tetragonal In8Ga3AlAs12 (I-4), temperature: 300, bands: hse06, carriers: electrons, doping: 19 | strained cells' stresses (r2SCAN) | longitudinal elastic stiffness given to AMSET: 107 GPa
hexagonal Na3As (P6_3/mmc), temperature: 300, carriers: electrons, doping: 19 | strained cells' stresses (r2SCAN+rVV10) | longitudinal elastic stiffness given to AMSET: 47 GPa